First-principles data

Q: What does PBEsol give for PdPtGe4 [P4/mmm]?
A: The compression modulus is 121 GPa.

Task: estimate the HSE06 result for GaCuLaMg [F-43m].
Answer: compression modulus 59 GPa

Q: What does LDA give for RhZrAs [F-43m]?
A: The compression modulus is 172 GPa.

Task: estimate the PBEsol result for Mo8CrW [P-1].
Answer: compression modulus 283 GPa

Q: What does SevenNet-l3i5 (machine-learned potential) give for InAuCu2Sn8 [I4/mmm]?
A: The compression modulus is 54 GPa.

Q: What does PET-MAD-S 1.6 (machine-learned potential) give for SnCd2GeP4 [I-4]?
A: The compression modulus is 66 GPa.

Q: What does PBEsol give for Al3Ni2Ti [P4/mmm]?
A: The compression modulus is 149 GPa.

Q: What does PBEsol give for tetragonal YLiO2?
A: The compression modulus is 106 GPa.

Task: estimate the PET-OMAD-S (machine-learned potential) result for BeS [P42/mnm].
Answer: compression modulus 84 GPa
In experiments on BeS (F-43m), the bulk modulus is 105 GPa.

Task: estimate the PBEsol result for Pd2IrNb3 [P4/mmm].
Answer: compression modulus 231 GPa

Task: estimate the PET-OMat-S (machine-learned potential) result for AuAsTe4 [C2/m].
Answer: compression modulus 23 GPa

Task: estimate the SevenNet-0 (machine-learned potential) result for HgMgTe2 [Cm].
Answer: compression modulus 35 GPa

Q: What does MACE-MPA-0 (machine-learned potential) give for Be2Cd3STe4 [Imm2]?
A: The compression modulus is 44 GPa.

Q: What does PET-OMat-S (machine-learned potential) give for Nb3W2Mo [P2/m]?
A: The compression modulus is 222 GPa.

Q: What does GFN1-xTB (tight binding) give for SnGe3Si6 [Imm2]?
A: The compression modulus is 78 GPa.

Task: estimate the rVV10 result for V2TeSe3 [P-3m1].
Answer: compression modulus 37 GPa